First-principles data

We ran anisotropic Eliashberg theory in PBEsol on Sc3O2S2 [R-3m] and found that its superconducting transition temperature from anisotropic Eliashberg theory is 28.7 K.